{"formula": "Mg at the Σ5 (210)[001] symmetric tilt grain boundary in bcc Mo", "case": "1.13 solute atoms per nm²", "xc": "r²SCAN", "remark": "this method missed its lab check", "most negative segregation energy among the sites, from the most stable site in bulk Mo (negative = attractive) [eV]": -0.64}